Computed values

crystal & space group & functional & result \\
\hline
La2NiBi4 & P-4m2 & r2SCAN+rVV10 & perceptual lightness L* 69; a* 4; CIELAB b* -2; C*ab 4 \\
LiAlS3O6Cl4 & Pnma & r2SCAN+rVV10 & unsigned quadrupole coupling constant (QCC) of Al 1.56 MHz; highest nuclear quadrupole resonance frequency of aluminum 0.453 MHz \\
Ag2PbMnF8 & P2/m & DFT-HSE06 & largest unsigned sphere-projected magnetic moment among manganese sites 2.58 Bohr magnetons \\
Li2BeGeO4 & I-4 & DFT-r2SCAN & conduction-band effective mass 0.54 m_0 \\
La5YMg6 & Cmmm & DFT-r2SCAN & principal component of the electric field gradient at the yttrium site 0.27 ×10²¹ V/m²; ηQ(Y) 0.97 \\
AuSn3Te2 & I4/mmm & r2SCAN+rVV10 & Fermi-level density of states g(EF) in the presence of SOC 0.38 per eV per atom \\
SrAu2BiSb & P21/m & DFT-HSE06 & computed energy band gap 0.00 eV \\
Y3Mg3AuAl2 & P-62m & DFT-r2SCAN & C11 111 GPa; C12 33.3 GPa; C13 51.4 GPa; C33 95.9 GPa; C44 61.6 GPa \\
MoRuSi & Pnma & DFT-r2SCAN & DOS(EF) 0.50 per eV per atom \\
C19H15BBrNO2 & P-1 & DFT-HSE06 & computed energy band gap 2.73 eV \\
Ti2Fe2RuIrAl2 & P-4m2 & DFT-r2SCAN & Fermi-level density of states g(EF) in the presence of SOC 0.35 per eV per atom; E_coh (SOC) 5.43 eV/atom \\
W2NI8 & P-1 & r2SCAN+U+rVV10 & ΔHf -0.08 eV/atom \\